Simulation summary

| crystal | symmetry | method | result |
|---|---|---|---|
| Cs3MoF6 (cesium molybdenum fluoride) | I4/mmm | r²SCAN+U | ab-plane hole mass 13 m₀ |
| Br2IRbZn | P2_1/m | r²SCAN+rVV10 | hole band mass in a direction inclined at 4° to [100] 2.0 m₀; mh* (∥ b) 4.3 m₀; mh* (4° from c*) 7.7 m₀ |
| Cs2K2CdSb2 (cesium potassium cadmium antimonide) | R-3m | r²SCAN+rVV10 | ab-plane hole mass 1.9 m₀; hole mass parallel to the c-axis 1.2 m₀ |
| K4BeP2 (potassium beryllium phosphide) | R-3m | r²SCAN+rVV10 | ab-plane hole mass 3.3 m₀; hole mass parallel to the c-axis 21 m₀ |
| CsMnInCl6 (cesium manganese indium chloride) | P312 | r²SCAN+U+rVV10 | ab-plane hole mass 8.7 m₀; hole mass parallel to the c-axis 28 m₀ |
| Zn2In2O5 (zinc indium oxide) | P6_3/mmc | r2SCAN | ab-plane hole mass 2.2 m₀; hole mass parallel to the c-axis 12 m₀ |
| ordered Rb1.5Na0.5TlCl3 | C2/m | r²SCAN+rVV10 | hole band mass in a direction inclined at 11° to [100] 2.9 m₀; mh* (∥ b) 4.5 m₀; mh* (11° from c*) 15 m₀ |
| AsF7Zn | Imma | r2SCAN | a-axis hole effective mass 1.2 m₀; mh* (∥ b) 4.1 m₀; hole mass parallel to the c-axis 8.0 m₀ |
| AcAgS2 (actinium silver sulfide) | P-42_1m | r²SCAN+rVV10 | ab-plane hole mass 1.3 m₀; hole mass parallel to the c-axis 0.73 m₀ |
| K4V2S7 (potassium vanadium sulfide) | C2/m | r²SCAN+rVV10 | mh* (22° from c*) 0.34 m₀; mh* (∥ b) 1.1 m₀; m*h (8° off [10−1]) 4.8 m₀ |
| ordered Mg0.5Cd2.5PCl3 | P-3m1 | r²SCAN+rVV10 | ab-plane hole mass 13 m₀ |
| BiLa3O4Se3 | Amm2 | r2SCAN | mh* (∥ b) 0.48 m₀; a-axis hole effective mass 1.3 m₀; hole mass parallel to the c-axis 7.8 m₀ |
| Mg2In3TiS8 (magnesium indium titanium sulfide) | R-3m | r2SCAN | ab-plane hole mass 7.7 m₀; hole mass parallel to the c-axis 6.9 m₀ |
| C10H16AgF6N4P | C2/c | r²SCAN+rVV10 | hole mass parallel to the c-axis 0.41 m₀ |
| Rb2Mg2InCl7 | I4/mmm | r²SCAN+rVV10 | ab-plane hole mass 1.0 m₀ |
| Ca2ZnN2 (calcium zinc nitride) | I4/mmm | r2SCAN | ab-plane hole mass 0.78 m₀; hole mass parallel to the c-axis 4.4 m₀ |
| LiCrF4 | P21/c | r²SCAN+U | hole band mass in a direction inclined at 3° to [100] 6.6 m₀ |
| RbHg2FeF8 (rubidium mercury iron fluoride) | P-1 | r²SCAN+U | m*h (19° off [11−1]) 1.0 m₀; m*h (15° off [111]) 3.8 m₀ |
| YTaCo2Sb2 (yttrium tantalum cobalt antimonide) | Pmn2_1 | r2SCAN | hole mass parallel to the c-axis 1.9 m₀; a-axis hole effective mass 2.2 m₀; mh* (∥ b) 5.9 m₀ |
| Ag2AsCsO4 | I-42m | r2SCAN | ab-plane hole mass 1.6 m₀; hole mass parallel to the c-axis 2.1 m₀ |
| Co2Sc2O7 | I41/a | r²SCAN+U | ab-plane hole mass 3.3 m₀; hole mass parallel to the c-axis 2.8 m₀ |
| C9H12N8 | P-1 | r²SCAN+rVV10 | hole band mass in a direction inclined at 7° to [100] 10 m₀; m*h (3° off [01−1]) 25 m₀ |
| potassium thiogallate | C2/c | r2SCAN | a-axis hole effective mass 1.4 m₀; mh* (∥ b) 1.4 m₀ |
| TaBO4 | I41/amd | r2SCAN | ab-plane hole mass 1.6 m₀; hole mass parallel to the c-axis 4.6 m₀ |
| Y2Se2S | Immm | r²SCAN+rVV10 | a-axis hole effective mass 0.25 m₀; mh* (∥ b) 0.77 m₀; hole mass parallel to the c-axis 1.3 m₀ |
| K2TlTaO4 (potassium thallium tantalum oxide) | Fmm2 | r2SCAN | mh* (∥ b) 2.2 m₀; hole mass parallel to the c-axis 3.2 m₀; a-axis hole effective mass 3.4 m₀ |
| iron trigallide | P4_2/mnm | r2SCAN | ab-plane hole mass 2.7 m₀; hole mass parallel to the c-axis 0.94 m₀ |
| KTl2InF6 (potassium thallium indium fluoride) | I4/m | r2SCAN | ab-plane hole mass 3.7 m₀; hole mass parallel to the c-axis 1.8 m₀ |
| MgMoF6 (magnesium molybdenum fluoride) | C2/m | r²SCAN+U+rVV10 | a-axis hole effective mass 4.9 m₀ |
| Sn3PS4Cl3 | R3 | r²SCAN+rVV10 | ab-plane hole mass 15 m₀; hole mass parallel to the c-axis 0.30 m₀ |
| CaGe(BO3)2 | R-3 | r2SCAN | ab-plane hole mass 3.7 m₀; hole mass parallel to the c-axis 12 m₀ |
| Cs2Ni3Se4 (cesium nickel selenide) | Fmmm | r²SCAN+rVV10 | mh* (∥ b) 1.1 m₀; a-axis hole effective mass 1.1 m₀ |